Computed values

## Ti8Sn15WO48 in Cmm2
HSE06 results
formation energy: -2.16 eV/atom